First-principles data

When an O vacancy holding one H (charge 0; as H on metal; the missing O was bonded to 1 In and 2 Ga; nearest metals Ga at 1.8 Å, Ga at 1.9 Å, In at 2.5 Å, In at 3.3 Å and Ga at 3.4 Å) in a-In-Ga-O (cation ratio In:Ga = 1:2) is calculated with r2SCAN (remark: not checked against measurements; a learned potential made the glass; this form is never the stable one in HSE06), the rms EPR linewidth ΔB_rms (whole pattern, In, Ga and H hyperfine structure) is 115.2 mT, the standard deviation σ of the entire In, Ga and H hyperfine pattern in ESR after removing the nucleus with the largest contribution is 70.6 mT and the fractional spin participation ratio in a supercell of approximately 180 atoms is 0.041. When an O vacancy with one H 4.7 Å away (charge 0; as H on metal; the missing O was bonded to 1 In and 2 Zn; the metals nearest to the vacant site are In at 1.6 Å, Zn at 2.2 Å, Zn at 2.4 Å, Zn at 3.1 Å and Ga at 3.4 Å) in amorphous In-Ga-Zn-O (In:Ga:Zn = 1:1:2) is calculated with r2SCAN (remark: not checked against measurements; a learned potential made the glass; it may ionize in a larger cell; this form is never the stable one in HSE06), the rms EPR linewidth ΔB_rms (whole pattern, In, Ga and H hyperfine structure) is 339.0 mT, the standard deviation σ of the entire In, Ga and H hyperfine pattern in ESR after removing the nucleus with the largest contribution is 32.7 mT and the fractional spin participation ratio in a supercell of approximately 160 atoms is 0.049.